| Formula | System | Theory | Remark | Result |
|---|---|---|---|---|
| a-Ga-Zn-O (cation ratio Ga:Zn = 2:1) | Ga atom (bonded to 4 O at 1.84 to 1.90 Å), defect-free, quenched sample 8 | HSE06 on r²SCAN geometries | such values missed their lab check; a learned potential made the glass | ⁷¹Ga quadrupolar coupling constant C_Q 20.0 MHz |
| a-In-Ga-O (cation ratio In:Ga = 1:5) | Ga atom (bonded to 6 O at 1.95 to 2.08 Å), defect-free, quenched sample 7 | DFT-r2SCAN | such values missed their lab check; a learned potential made the glass | ⁷¹Ga quadrupolar coupling constant C_Q 14.8 MHz; EFG tensor asymmetry 0.40 |